According to PET-OMAD-S (machine-learned potential), Sn2Ge3Si3 (space group Pm) (-1.2% biaxial strain in the (001) plane) has an E$_{strained}$ − E$_{unstrained}$ of 2.763 meV per atom and a half-trace of the in-plane stress tensor (compression negative) of -1.537 GPa.